Computed values

Within r2SCAN molecular dynamics, the recoil ejection of HfS from the surface of monoclinic HfO2(-111) with oxygen replaced by sulfur at 5.3 per nm², starting from the clean surface (kick along the outward normal to the group HfS as a whole with ligands that it shared with its neighbours, which has 3 Hf-O, 2 Hf-S and 1 S-Hf bonds to the surface and whose Hf lies 1.44 Å below the highest atom, 1.31 nm² cell at 0 K) (remark: not checked against measurements; may be off, as the trajectory didn't conserve energy well) is found to have an estimated final outward KE of escaped HfS2 following a recoil of 19.02 eV of 0.10 eV.